rev-vdW-DF2 predicts that the band of the antisymmetric C-H stretch of CH3 bonded to C (6 modes per cell) at the reacting site after the step N-H* + Hf(NEtMe)4 → N-Hf(NEtMe)3* + HNEtMe on (10-10) surface of AlN with one NH2 group bonded to each outermost aluminum and one hydrogen atom to each outermost nitrogen (0.9 nm² cell) (remark: the product may have lower forms) has an average length of the stretching bonds of 1.102 angstrom.
rev-vdW-DF2 predicts that the band of the symmetric N-H stretch of NH2 bonded to Si (4 modes per cell) on Si(100)-(2×1), with one NH2 and one H on each dimer, and every NH2 on the same side of the row (1.2 nm² cell) has an average length of the stretching bonds of 1.024 angstrom.
r2SCAN+rVV10 gives the band of the O-H stretch of hydrogen-bonded OH bonded to two Al (the 3rd highest in wavenumber of 4 such; one mode per cell) at the reacting site before the step O-H* + O-MoF5* → (O)2MoF4* + HF (earlier: MoF6 binds at O-H and loses F as HF) on (0001)-oriented α-Al2O3 with a hydroxylated surface (15.3 bridging OH sites/nm²) (1.4 nm² cell) an average length of the stretching bonds of 0.967 angstrom, a Cartesian force constant of the bonded pair projected onto the bond axis of 46.2 eV/Å² and a H-bond length d(H···O) of 1.97 angstrom.
DFT-PBEsol gives the band of the symmetric N-H stretch of weakly hydrogen-bonded NH2 bonded to Si (2 modes per cell) at the reacting site after the step N-H* + Hf(MeCp)2Me(OMe) → N-Hf(MeCp)2(OMe)* + CH4 on β-Si3N4(0001) with 6.0 NH2 and 6.0 NH per nm² (1.5 nm² cell) (remark: the product may have lower forms) an average length of the stretching bonds of 1.024 angstrom.
DFT-PBEsol predicts that the band of the antisymmetric C-H stretch of CH3 bonded to O (4 modes per cell) at the reacting site after the step O-H* + Si(nPr)(OMe)3 → O-Si(nPr)(OMe)2* + MeOH on a-SiO2 with 4.1 surface OH sites per nm² (1.5 nm² cell) (remark: one small patch, and a learned potential made the glass; the product may have lower forms) has an average length of the stretching bonds of 1.103 angstrom.
DFT-PBEsol gives the band of the N-H stretch of weakly hydrogen-bonded NH bonded to three Ga (6 modes per cell) on (10-10) surface of GaN with one OH group bonded to each outermost gallium and one hydrogen atom to each outermost nitrogen (1.0 nm² cell) an average length of the stretching bonds of 1.040 angstrom.
rev-vdW-DF2 gives the band of the Ge-H stretch of GeH bonded to three Ge (one mode per cell) at the reacting site before the step I* + H* → HI(g) (at facing atoms of two dimer rows (Ge-I and Ge-H)) on otherwise clean Ge(001)-2×1 (2.6 nm² cell) an average length of the stretching bonds of 1.553 angstrom.
rev-vdW-DF2 predicts that the band of the symmetric C-H stretch of CH3 bonded to N (6 modes per cell) at the reacting site after the step Si-H* + Hf(NMe2)4 → Si-Hf(NMe2)3* + HNMe2 on H-saturated Si0.5Ge0.5(100)-(2×1) with one H per dimerized surface atom (1.2 nm² cell) (remark: one random arrangement of the alloy; the product may have lower forms) has an average length of the stretching bonds of 1.110 angstrom.
r2SCAN+rVV10 predicts that the band of the Al-Cl stretch of Cl bonded to Al and Ru (one mode per cell) at the reacting site after the step AlCl3 → AlCl2* + Cl* on clean Ru(0001) surface (1.0 nm² cell) (remark: the product may have lower forms) has an average length of the stretching bonds of 2.260 angstrom, a Cartesian force constant of the bonded pair projected onto the bond axis of 5.6 eV/Å² and a share of the assigned vibration in the band of 67 %.
rev-vdW-DF2 predicts that the band of the antisymmetric C-H stretch of CH3 bonded to C (mixed with the antisymmetric C-H stretch of CH2 bonded to C and S; the lower in wavenumber of 2 such; one mode per cell) at the reacting site after the step EtSH → SEt* + H* (EtSH dissociates at a bond to H) on bare Cu(111) (0.9 nm² cell) (remark: the product may have lower forms) has an average length of the stretching bonds of 1.103 angstrom.
r2SCAN+rVV10 predicts that the band of the antisymmetric Si-O stretch of O bonded to two Si (one mode per cell) at the reacting site after the step O-H* + SiMe3(NMe2) → O-SiMe3* + HNMe2 on OH-functionalized 4H-SiC(0001) with one group per top-layer Si atom (1.0 nm² cell) (remark: an idealized termination; the product may have lower forms) has an average length of the stretching bonds of 1.650 angstrom, a Cartesian force constant of the bonded pair projected onto the bond axis of 21.4 eV/Å² and a share of the assigned vibration in the band of 78 %.
DFT-PBEsol gives the band of the antisymmetric C-H stretch of CH3 bonded to N (the lower in wavenumber of 2 such; one mode per cell) at the reacting site after the step SiMe3(NMe2) → SiMe3* + NMe2* on bare monoclinic HfO2(-111) (1.3 nm² cell) (remark: the product may have lower forms) an average length of the stretching bonds of 1.110 angstrom.